DFT results

Au4InBi in Cmcm, orthorhombic, lead substituting for indium (Pb_In), 25% Pb substitution by DFT-r2SCAN (remark: doubtful: two programs disagree under PBEsol) -> lattice constant c 6.995 Å
HfTi2Sb, slab model of the (001) surface, around 8 Å in thickness, indices relative to the ordered structure's axes, outermost Ti exchanged for Zr by DFT-PBEsol -> mean distance to the nearest neighbour 2.851 Å, height between the outermost atoms 6.450 Å, distance from a replaced site to the nearest atom of the rest of the film 2.810 Å
BaMg3Ga2 in C2/m by DFT-r2SCAN -> shortest distance between two atoms 2.497 Å
SrYGa in P4/nmm, tetragonal, neutral vacant yttrium site (Va_Y), simulation box of 24 atoms by TASK -> density of states within about 0.4 eV of the Fermi level 0.728 states/eV per atom
W5Mo3(110) surface in P4/mmm, tetragonal, 8.9 Å thick by r2SCAN+SOC (remark: doubtful) -> density of states within about 0.2 eV of the Fermi level 0.750 states/eV per atom
W2Mo2GeSi7 in Cm, monoclinic, neutral vacant tungsten site (Va_W) (next to 2 Ge and 8 Si), simulation box of 36 atoms by DFT-r2SCAN -> mean outward shift of the defect site's first shell of neighbours -0.043 Å, largest shift of a host atom 0.168 Å
Ta4Ru(100) surface in I4/m, tetragonal, 7.2 Å thick by DFT-HSE06 -> density of states within about 0.2 eV of the Fermi level 0.587 states/eV per atom
YAl2InN4 in C2/m by DFT (LDA) -> electron effective mass 0.49 m_e
V3Fe3Al2 in R3m, rhombohedral, neutral vacant iron site (Va_Fe) (site 3 of 3), simulation box of 32 atoms by PBEsol+DMFT -> largest lasting moment of a d shell in the paramagnet 1.551 μB, largest instantaneous moment of a d shell 2.333 μB
HfZr2Se2Te4 in Cm, monoclinic, nanosheet, 2 layers thick by DFT (LDA) -> work function 5.15 eV
Sc2Hf2Co3 in R-3m, rhombohedral, niobium substituting for scandium (Nb_Sc), 1-in-8 replacement by DFT-PBEsol -> density of states within about 0.4 eV of the Fermi level 0.763 states/eV per atom
Na6TeSeH2 in Fm-3m, cubic by RPA@r2SCAN (remark: doubtful: it includes the strain energy of another functional's geometry) -> formation energy -0.86 eV/atom